When a Sr-on-Zn substitution (Sr_Zn) in indium gallium zinc oxide (No. 160) (direction-averaged, ordered cell, neutral charge state, n_def = 1×10^20 cm^-3) is calculated with HSE06 (partly with r²SCAN force constants) + T-matrix and Boltzmann transport (remark: the same calculation in r2SCAN missed its lab check; the real, disordered material conducts heat much less well; probably a little high, from the phonon mesh), the loss of lattice thermal conductivity (LTC) at 300 K is 32 % and the defect contribution to the thermal resistivity at 300 K is 19 m K/kW.